First-principles data

Formula	Space group	Case	Method	Remark	Result
tetragonal Al4As3O16P	I-4	-	MACE-MPA-0 (machine-learned potential)	-	formation energy from the elements -2.33 eV per atom
Mn3Sn	P63/mmc	(0001) surface, 6.4 Å film	RPBE	-	density of states within about 0.2 eV of the Fermi energy 1.171 states/eV per atom; degree of spin polarisation around E_F -8.48 %; largest local spin magnetic moment μ_spin 2.691 μB
rhombohedral S2Ta	R-3m	nanosheet, 2-layer	RPBE	-	density of states within about 0.2 eV of the Fermi energy 0.483 states/eV per atom
FeSi-type RuSi	-	Ga_Si, 1 out of 16	WC	doubtful: it includes the strain energy of another functional's geometry	ΔE_sub 0.84 eV
Ti2CSi	Imm2	(100) surface, 8.8 Å film	DFT-LDA	-	density of states within about 0.2 eV of the Fermi energy 0.910 states/eV per atom
monoclinic Al4As3GaSb2	Cm	In_Al (next to 3 As and 1 Sb), 1 out of 12	r²SCAN	-	cell length a 7.227 Å; lattice parameter b 20.83 Å; cell parameter along the c axis 4.171 Å; avg. dopant–NN distance (4 neighbors) 2.678 Å; relative change in volume per atom 1.348 %
Sc4InN5	C2/m	-	GGA-PBE	-	directional harmonic mean hole mass ⟨1/m_h*⟩⁻¹ 0.515 m_0
trigonal Ga5InN6	P3m1	Hg_Ga (site 1 of 5), 1 out of 15	r²SCAN	-	ΔE_sub 4.94 eV
cubic PbZn	Pm-3m	-	GGA-PBE	doubtful	density of states within about 0.4 eV of the Fermi energy 0.472 states/eV per atom
hexagonal Mg5Pb(10-10)	P-62m	film thickness 9.6 Å	DFT-LDA	doubtful: it includes the strain energy of another functional's geometry	specific surface energy 0.77 J/m2
triclinic Al3As2Ga3Sb4	P1	Sn_Sb (site 2 of 4), 1 out of 8	GGA-PBEsol	-	ΔE_sub 0.78 eV
orthorhombic Fe2MnNi4Pt	Pmm2	-	GGA-PBEsol	-	net magnetization 1.44 μB per atom